Task: estimate the HSE result for tetragonal In₂GaAs₃ (I4/mmm).
Answer: volume 21.6 Å³/atom

Task: estimate the GGA-PBEsol result for rhombohedral TiGaBr₆ (R-3).
Answer: density of states within about 0.2 eV of the Fermi level 0.308 states/eV per atom, shear modulus (Hill average) 19.96 GPa, Young's modulus (Hill average) 47.71 GPa, elastic constant C11 45.92 GPa, elastic constant C12 7.79 GPa and elastic constant C13 17.89 GPa

Task: estimate the r²SCAN result for orthorhombic In₃BP₄ (Imm2) (-1.2% isotropic strain within the (001) plane).
Answer: lattice constant a 3.779 Å, lattice constant b 11.81 Å, lattice constant c 8.109 Å, density 4.398 g/cm³, mean distance to the nearest neighbour 2.290 Å and shortest distance from P to its first shell of neighbours 1.788 Å

Task: estimate the r2SCAN-L result for hexagonal HfNbCS (P6₃mc).
Answer: density of states within about 0.4 eV of the Fermi level 0.359 states/eV per atom